Ni3C(10-14)/TaC(100) stack by r2SCAN+rVV10 -> interfacial work of separation 3.54 J m-2, shortest nearest-neighbor distance across the interface 1.85 angstrom, Φ(film) − Φ(substrate) 0.78 eV
Au(111)/PbSe(111) stack by r2SCAN+rVV10 (remark: this method failed a lab check: work of separation) -> interfacial work of separation 0.64 J m-2
NbSi2(10-10)/Ta(110) stack by r2SCAN+rVV10 -> interfacial work of separation 5.08 J m-2, shortest nearest-neighbor distance across the interface 2.49 angstrom, Φ(film) − Φ(substrate) -0.19 eV
Mo5Si3(101)/Nb6C5(11-1) stack by r2SCAN+rVV10 -> interfacial work of separation 4.69 J m-2, shortest nearest-neighbor distance across the interface 2.04 angstrom, Φ(film) − Φ(substrate) 0.60 eV
monoclinic Ga2O3(100)/ScPO4(110) stack by r2SCAN+rVV10 -> interfacial work of separation 0.61 J m-2, shortest nearest-neighbor distance across the interface 2.04 angstrom, interface dipole -0.15 eV
Cu(111)/ScNi2(111) stack by r2SCAN+rVV10 -> interfacial work of separation 3.89 J m-2, shortest nearest-neighbor distance across the interface 2.45 angstrom, Φ(film) − Φ(substrate) 0.36 eV
Pd4Se(100)/YH2(110) stack by r2SCAN+rVV10 -> interfacial work of separation 3.23 J m-2, shortest nearest-neighbor distance across the interface 1.66 angstrom, Φ(film) − Φ(substrate) 3.12 eV
InS(100)/CaF2(110) stack by r2SCAN+rVV10 -> interfacial work of separation 0.20 J m-2, shortest nearest-neighbor distance across the interface 3.02 angstrom, interface dipole 0.39 eV
Pnma NdGaO3(100) on Fm-3m Xe(110) by r2SCAN+rVV10 -> interfacial work of separation 0.19 J m-2, shortest nearest-neighbor distance across the interface 3.43 angstrom, interface dipole 0.45 eV
CrB(111)/InBi(001) stack by r2SCAN+rVV10 -> interfacial work of separation 1.07 J m-2, shortest nearest-neighbor distance across the interface 2.40 angstrom, Φ(film) − Φ(substrate) 0.67 eV
BP(110)/rhombohedral LaAlO3(10-14) stack by r2SCAN+rVV10 -> interfacial work of separation 1.84 J m-2, shortest nearest-neighbor distance across the interface 1.49 angstrom, interface dipole 1.74 eV
Cu(111) deposited on MoC(10−10) (tungsten carbide structure) by r2SCAN+rVV10 -> interfacial work of separation 3.70 J m-2, adhesion energy W_ad (capped at twice the metal's surface energy) 3.70 J m-2, Young contact angle θ_Y 6 deg, separation between the metal and substrate slabs 1.66 angstrom